Simulation summary

Compound	Symmetry	Case	Functional	Remark	Work function [eV]
Mg3Y3AgZn2	P-62m	(10-10) surface, 6.5 Å film	LDA	-	2.59
tetragonal Pt2YMg (110)	P4/mmm, No. 123	thickness t = 4.9 Å	PBEsol	doubtful	3.71
tetragonal Cu3ScY2 (101)	P4/mmm, No. 123	thickness t = 12.7 Å	PBEsol	-	3.40
Y4Ir2Pd	R-3m	(0001) surface, 15.6 Å film	rMS-RPBEl	-	2.32
trigonal Mo2Ti (0001)	P-3m1, No. 164	thickness t = 8.3 Å	PBEsol	-	3.92
tetragonal Nb2TaGe2 (100)	P4/mbm, No. 127	thickness t = 10.2 Å	HSE06	-	4.30
hexagonal SnAs (10-10)	P63/mmc, No. 194	thickness t = 13.7 Å	r2SCAN	-	4.92
hexagonal NiTiSi (10-10)	P-62m, No. 189	thickness t = 15.7 Å	HSE06	-	3.51
tetragonal Ti2HfSi2 (100)	P4/mbm, No. 127	thickness t = 6.9 Å	r2SCAN+SOC	-	3.96
Cu4ScP2	-	film with its surfaces parallel to the (11-20) planes, ≈8-Å-thick layer with the outermost Cu substituted by Au, indices in the ordered crystal's lattice basis	PBEsol	-	5.13
hexagonal InCuSc (11-20)	P63/mmc, No. 194	thickness t = 6.7 Å	r2SCAN	-	4.30
Sc2ZrNiAu2Al3	-	(010) film, about 12 Å thick ({10-10} on the underlying hexagonal axes), with Ag for the outermost Au	HSE06	-	3.74